Calculated properties

SrMg2Sb2 [P-3m1], Al substituting for Mg, 1 in 12 by r2SCAN meta-GGA (remark: doubtful) => total spin magnetic moment of the cell 0.326 Bohr magnetons, highest spin moment of any atom 0.007 Bohr magnetons